Simulation summary

[a mean-field microkinetic model on rev-vdW-DF2 (worse than guessing on published processes)] thermal ALD of Ir on Ir(111) from Ir(cod)Cp, then CH3OH, doses: 10 Pa for 2 s then 100 Pa for 10 s, with 5 s purges, cod: 1,5-cyclooctadiene (remark: this model missed its lab check; the model has no sink for the precursor's carbon, so any that stays limits growth; no growth of Ir, with solid C favoured; that may be false, as this functional puts deposition too far uphill): net Ir growth per cycle at 100 °C = 0.00 atoms/nm², net Ir growth per cycle at 200 °C = 0.00 atoms/nm², net Ir growth per cycle at 300 °C = 0.00 atoms/nm², net Ir growth per cycle at 400 °C = 0.00 atoms/nm²